Computed values

[ωB97X-D3(BJ)] gaseous Ca(OH)⁺, singlet, cation of: hydroxocalcium: harmonic wavenumber (mode 1 of 4 in ascending order) = 478 cm-1, harmonic wavenumber (mode 2 of 4 in ascending order) = 488 cm-1, harmonic wavenumber (mode 3 of 4 in ascending order) = 742 cm-1, harmonic wavenumber (mode 4 of 4 in ascending order) = 3962 cm-1
[ωB97X-D3(BJ)] gaseous NClBr, name: bromochloronitrogen: harmonic wavenumber (mode 1 of 3 in ascending order) = 270 cm-1, harmonic wavenumber (mode 2 of 3 in ascending order) = 633 cm-1, harmonic wavenumber (mode 3 of 3 in ascending order) = 762 cm-1
[ωB97X-D3(BJ)] gaseous GeOCl2, name: dichlorooxogermanium: harmonic wavenumber (mode 1 of 6 in ascending order) = 161 cm-1, harmonic wavenumber (mode 2 of 6 in ascending order) = 192 cm-1, harmonic wavenumber (mode 3 of 6 in ascending order) = 214 cm-1, harmonic wavenumber (mode 4 of 6 in ascending order) = 448 cm-1, harmonic wavenumber (mode 5 of 6 in ascending order) = 474 cm-1, harmonic wavenumber (mode 6 of 6 in ascending order) = 1023 cm-1
[RPBE at r2SCAN's lattice] monoclinic HfO2 [P21/c], Si on Hf's site next to interstitial O, charge +1, at a 3-fold site of O, C1 symmetry, local vibrational mode: the only one, mainly a stretch of O-O (remark: its lab check passed, but had no case like this): harmonic wavenumber = 1002 cm-1
[r2SCAN+rVV10] hydroxylated α-cristobalite SiO2(101) (single silanols, 4.9 OH/nm²), band of the O-H stretch of OH bonded to Si (the lower in wavenumber of 2 such; one mode per cell) at the reacting site after the step O-H* + SiH2I2 → O-SiH2I* + HI, cell area 1.6 nm² (remark: such values missed their lab check in r2SCAN+rVV10; the product may have lower forms): harmonic wavenumber = 3694 cm-1, anharmonic wavenumber (Morse estimate) = 3490 cm-1, harmonic wavenumber with D in place of H = 2691 cm-1
[r2SCAN+rVV10] clean Si(111)-2×2 with adatoms, band of the bend of SiH bonded to four Si (2 modes per cell) at the reacting site after the step SiH4(g) → SiH3* + H* (at an adatom and the nearest rest atom (bare Si and bare Si)), 1.5 nm² cell (remark: the product may have lower forms): harmonic wavenumber (intensity-weighted mean) = 575 cm-1, harmonic wavenumber with D in place of H = 422 cm-1
[PBEsol] hydroxylated (0001) surface of α-Al2O3 at a bridging OH coverage of 15.3 nm⁻², band of the bend of OH bonded to two Al (the 2nd highest in wavenumber of 3 such; one mode per cell) at the reacting site before the step O-H* + Hf(MeCp)2Me(OMe) → O-Hf(MeCp)2(OMe)* + CH4, cell area 1.4 nm² (remark: such values missed their lab check in r2SCAN+rVV10; less sure, as it couples to atoms that were held): harmonic wavenumber = 779 cm-1
[r2SCAN+rVV10] β-Si3N4(0001) functionalized with NH2 at 6.0/nm² and NH at 6.0/nm², loss peak (mostly the N-H stretch of weakly hydrogen-bonded NH bonded to two Si) in the infrared difference spectrum (after less before, reacting groups only, field normal to the surface, 20 cm-1 line width) of the step N-H* + MoF6 → N-MoF5* + HF, cell area 1.5 nm² (remark: such values missed their lab check in r2SCAN+rVV10; the product may have lower forms): harmonic wavenumber = 3394 cm-1
[r²SCAN] cubic InP [#216], P-Si pair (P_In–Si_In), charge +1, Cs symmetry, local vibrational mode: the 9th highest of 10 found about its light atoms, in a phonon gap (remark: its lab check passed, but had no case like this; the defect has a further local mode, which wasn't calculated; further local modes may be missing): harmonic wavenumber = 207 cm-1, harmonic wavenumber (³⁰Si in place of ²⁸Si at the defect's Si) = 205 cm-1
[PBEsol at r2SCAN's lattice] MgO [Fm-3m], N on O's site next to Na on Mg's site, charge +3, C1 symmetry, local vibrational mode: the 2nd highest of 3, an asymmetric O-N-O stretch (remark: its lab check passed, but had no case like this): harmonic wavenumber = 847 cm-1
[PBEsol] 2H-WS2 [P63/mmc], interstitial H, 2H polytype, at the measured lattice, charge +1, D3h symmetry, local vibrational mode: the 3rd highest of 3, mostly of atoms other than the defect's H, in a phonon gap (remark: its lab check passed, but had no case like this): harmonic wavenumber = 197 cm-1
[r2SCAN+rVV10] H-passivated Si0.5Ge0.5(100)-2×1 surface with one H atom per dimer atom, band of the antisymmetric Hf-Cl stretch of Cl bonded to Hf (2 modes per cell) at the reacting site after the step Si-H* + HfCl4 → Si-HfCl3* + HCl, cell area 1.2 nm² (remark: one random arrangement of the alloy; the product may have lower forms): harmonic wavenumber (intensity-weighted mean) = 395 cm-1, harmonic wavenumber with D in place of H = 395 cm-1
[RPBE at r2SCAN's lattice] α-GaN, Al-H pair (Al_Ga–H_i), charge -1, Cs symmetry, local vibrational mode: the 2nd highest of 6: harmonic wavenumber = 1440 cm-1
[rev-vdW-DF2] amorphous Si2N2O with 1.7 NH2, 3.4 OH and 3.4 NH per nm², band of the O-H stretch of hydrogen-bonded OH bonded to Si (the higher in wavenumber of 2 such; one mode per cell), 1.2 nm² cell (remark: such values missed their lab check in r2SCAN+rVV10; one small patch, and a learned potential made the glass): harmonic wavenumber = 3521 cm-1
[r2SCAN+rVV10] AlN(10-10), with one NH2 on each top Al and one H on each top N, band of the antisymmetric deformation of CH3 bonded to Si (6 modes per cell) at the reacting site after the step N-H* + SiMe3(NMe2) → N-SiMe3* + HNMe2, 0.9 nm² cell (remark: the product may have lower forms): harmonic wavenumber (intensity-weighted mean) = 1445 cm-1, harmonic wavenumber with D in place of H = 1043 cm-1
[HSE06 at r2SCAN's lattice] monoclinic ZrO2, C-Ti pair (C_O–Ti_Zr), charge -2, at a 4-fold site of O, C1 symmetry, local vibrational mode: the only one, mainly a stretch of Ti-C (remark: its lab check passed, but had no case like this; the structure may be metastable in r2SCAN): harmonic wavenumber = 896 cm-1